First-principles data

Crystal  Symmetry  Functional  Temperature coefficient of resistance (TCR) at 300 K [% per K]  ρ(77 K) [uOhm cm]  8 nm wire resistivity at 300 K along the best of three axes [uOhm cm]  Electronic mean free path λ at T = 300 K weighted by contribution to the current [nm]  τ_Drude (300 K) [fs]  Electronic thermal conductivity LσT at 300 K (Wiedemann–Franz) [W/mK]
ZrNiAl-type LaPdSn  -  PBEsol with spin–orbit coupling  0.34  9.5  38  12  25  16
orthorhombic iridium monoboride  Cmcm, orthorhombic  DFT (r2SCAN)  0.40  1.8  23  33  34  68
Mg3PtAu2  P4/mmm  DFT (r2SCAN)  0.34  1.5  15  16  12  110
Zr2Ga3  Fdd2  DFT (r2SCAN)  0.36  6.1  41  5.5  11  18
C40 TaSi2  P6222  DFT (r2SCAN)  0.40  3.3  33  8.7  12  25
Hf4AlC2S  P-6m2  PBEsol with spin–orbit coupling  0.40  2.6  34  13  23  35
cubic W6Ni6C  Fd-3m, cubic  DFT (r2SCAN)  0.38  11  100  2.7  11  8.8
orthorhombic CoGaAl  Pnma, orthorhombic  DFT (r2SCAN)  0.39  2.0  17  9.3  20  41
Sc2Pt  Pnma  PBEsol with spin–orbit coupling  0.36  29  140  1.7  8.8  4.5
rhombohedral Sc2GaN  R-3m, rhombohedral  DFT (r2SCAN)  0.38  5.3  39  4.4  7.5  23
PrCo2B2  I4/mmm  DFT (r2SCAN)  0.42  2.2  28  8.3  16  40
ThNiIn  P-62m  PBEsol with spin–orbit coupling  0.34  12  51  5.2  11  12